alpha-quartz GeO2 (space group P3121), Al on Ge's site next to Al on Ge's site, charge -1, spin 1/2, about C1 symmetry, nucleus: Ge with 4 O at 1.71 to 1.76 Å, 3.97 Å from the atom with the most spin by DD-PBE0 on HSE06 geometries (remark: the isotropic part lacks core polarization) -> ⁷³Ge isotropic HF parameter a 0.88 MHz, ⁷³Ge anisotropic hf coupling A_aniso (A∥ = A_iso + 2A_aniso) -0.06 MHz